Computed values

SnSc4Se7 (P-3m1) by r2SCAN+rVV10 => average volume per atom 25 Å³/atom
K2Ca2PAs (P4mm) by PBEsol => elastic stiffness c13 18.29 GPa, elastic stiffness c33 40.38 GPa, elastic stiffness c44 6.35 GPa, ν (Hill average) 0.299, aggregate compressional wave velocity VP 4.142 km/s, transverse wave speed cT in a polycrystalline solid 2.219 km/s
C3IN (P21/m) by r2SCAN+D3(BJ) => theoretical smallest valence-to-conduction band gap at the same k-point 3.427 eV
Pb2Hg4Se3S3 (P1), +2% biaxial strain in the (001) plane by GW (G₀W₀@HSE06) => theoretical Eg 2.3 eV
Ga2S5 (C2/m) by HSE06+D3(BJ) => CBM effective mass 0.32 m_0
CuInSiS4 (I-4) by PBEsol => G_VRH 22.84 GPa, Young's modulus (Voigt–Reuss–Hill average) 58.66 GPa, elastic stiffness c11 66.89 GPa, elastic stiffness c12 26.12 GPa, elastic stiffness c13 39.87 GPa
W2Mo2Si7Ge (I4mm) by PBEsol+DMFT => maximum long-time d-shell magnetic moment in the paramagnetic phase 0.072 μB, max. instantaneous d moment 1.669 μB, QP mass enhancement 1.031
Zn4SnSiO8 (I-4) by r²SCAN => theoretical smallest valence-to-conduction band gap at the same k-point 2.409 eV
BaReF6 (R-3) by optB88-vdW (remark: doubtful: it includes the strain energy of another functional's geometry) => formation energy per atom -2.9 eV/atom
Ag3UO4 (I4/mmm) by PBEsol => lowest ω_opt(Γ) (< 0 if imaginary) -39.59 cm^-1
RuCuTi2 (Fm-3m) by PBEsol => formation energy per atom -0.4 eV/atom
HfRuCuSi2 (I-4m2), +1.5% biaxial strain in the (001) plane by r²SCAN => N(E) within ~0.2 eV of EF 0.609 states/eV per atom, energy difference ΔE with respect to the unstrained lattice 4.610 meV per atom, avg. in-plane stress (+ = tension) 3.489 GPa
VMoS4 (Pm) by HISS+SOC => N(E) within ~0.2 eV of EF 0.219 states/eV per atom
chalcopyrite AgAlS2 (I-42d) by r²SCAN => elastic stiffness c44 24.02 GPa, maximum phonon frequency at Γ (simulation cell) 443.3 cm^-1, ν (Hill average) 0.368, aggregate compressional wave velocity VP 5.019 km/s, transverse wave speed cT in a polycrystalline solid 2.292 km/s, Debye temperature from elastic constants 278.1 K
PbHgS2 (P-3m1) by sX-LDA => theoretical smallest valence-to-conduction band gap at the same k-point 1.000 eV
ZnPd2In (Fm-3m) by optB88-vdW => formation energy per atom -0.5 eV/atom
SrMgBiH (P4/nmm) by PBEsol => lowest ω_opt(Γ) (< 0 if imaginary) 63.85 cm^-1
HfGe2 (Cmcm), +2% uniaxial strain along [001] by HSE06 => theoretical Eg 0.0 eV [observed: unstrained HfGe2 (Cmcm): band gap 0 eV (a metal, no gap)]
LaTe2 (C2/m), +1.5% uniaxial strain along [100] by PBEsol => lowest ω_opt(Γ) (< 0 if imaginary) 38.95 cm^-1
Na2H2S (C2/c) by PBEsol (remark: without LO-TO splitting) => highest-frequency Γ mode without LO–TO splitting 3918 cm^-1
MnPdNi4 (F-43m) by MACE-MPA-0 (machine-learned potential) => formation energy per atom 0.0 eV/atom
Ga3BP4 (R3m) by PBEsol => formation energy per atom -0.2 eV/atom
In3N2As (P3m1) by HSE06 => lowest ω_opt(Γ) (< 0 if imaginary) 44.92 cm^-1
Ba2TiMnSe6 (P-3m1) by HSE06 (remark: not the ground state) => magnetic moment 0.3 Bohr magnetons per atom